ZrTaPt [P4/nmm] by HSE => density of states within about 0.2 eV of the Fermi level 0.381 states/eV per atom, shear modulus (Hill average) 61.61 GPa, Young's modulus (Hill average) 165.1 GPa, elastic constant C11 273.7 GPa, elastic constant C12 108.5 GPa, elastic constant C13 136.6 GPa
monoclinic Ti₃TaAl₄ [C2/m] by LDA => density of states within about 0.2 eV of the Fermi level 0.734 states/eV per atom
orthorhombic RhB₂ [Pmmn] by r²SCAN => density of states within about 0.2 eV of the Fermi level 0.446 states/eV per atom
hexagonal Sc₂AsS [P6₃/mmc] by LDA => density of states within about 0.2 eV of the Fermi level 0.466 states/eV per atom
orthorhombic TaSi₃CGe₃ [Pmm2] by HSE => density of states within about 0.2 eV of the Fermi level 0.263 states/eV per atom
tetragonal W₂GaSi₃ [P4mm] by HSE => density of states within about 0.2 eV of the Fermi level 0.262 states/eV per atom
tetragonal ordered Mg₃Ga₀.₅Al₀.₅ [P4/mmm] by mBEEF (remark: doubtful: the k-mesh, or the interpolation on it, may be too coarse) => density of states within about 0.2 eV of the Fermi level 0.377 states/eV per atom
hexagonal LaAuSi [P6₃/mmc] by GGA-PBEsol => density of states within about 0.2 eV of the Fermi level 0.548 states/eV per atom, shear modulus (Hill average) 44.71 GPa, Young's modulus (Hill average) 116.3 GPa, elastic constant C11 187.6 GPa, elastic constant C12 74.18 GPa, elastic constant C13 70.59 GPa